Calculated properties

Compound, Method, Remark, Result
Na (110) on rhombohedral CuAlO2 (01-12), r2SCAN+rVV10, this method failed a lab check: work of separation, work of separation 0.584 J/m²
"SrIn2O4 (001) on Li2O (111), fit 2", r2SCAN+rVV10, -, work of separation 0.828 J/m²; shortest distance across 1.81 Å; interface dipole 0.618 eV
V3B2 (110) on YAg (110), r2SCAN+rVV10, -, work of separation 3.36 J/m²; shortest distance across 2.30 Å; contact potential 1.96 eV
"InGaAs2 (112) [zincblende (110)] on SrSnO3 (001), fit 2", r2SCAN+rVV10, -, work of separation 1.30 J/m²; shortest distance across 1.95 Å; interface dipole 1.02 eV
Ta (110) on TiO2 (100) (P42/mnm), r2SCAN+rVV10, this method failed a lab check: work of separation, work of separation 2.52 J/m²
cubic ZrO2 (110) on AlGaAs2 (100) [zincblende (110)], r2SCAN+rVV10, -, work of separation 1.17 J/m²; shortest distance across 1.72 Å; interface dipole -1.66 eV
Fm-3m LaN(100) on Amm2 BaTiO3(100), r2SCAN+rVV10, -, work of separation 1.78 J/m²; shortest distance across 1.94 Å
Li (110) on NiS (02-21), r2SCAN+rVV10, -, work of separation 2.52 J/m²; shortest distance across 2.35 Å; contact potential -2.01 eV